First-principles data

Sm<sub>3</sub>Rh<sub>4</sub>Sn<sub>13</sub> in Pm-3n was studied in r²SCAN, where its formation enthalpy equals -0.6 eV/atom.

NaLuGeO4 in Pnma was studied in r²SCAN, where its formation enthalpy equals -2.7 eV/atom.

Within r2SCAN+U, Na<sub>2</sub>CuMnF<sub>8</sub> in C2/m is found to have a formation enthalpy of -2.6 eV/atom.

Within r²SCAN, olivine-type LiInSiO<sub>4</sub> is found to have a formation enthalpy of -2.5 eV/atom.